Computed values

With r2SCAN meta-GGA, we obtain for Pd4SeS3 (space group P-1) a mass per unit volume of 6.925 g/cm³, a ⟨d_NN⟩ of 2.350 angstrom, a lattice parameter along the a axis of 6.510 angstrom, a cell parameter along the b axis of 6.593 angstrom, a c lattice constant of 6.715 angstrom and an average distance between Se and its 4 nearest neighbours of 2.457 angstrom.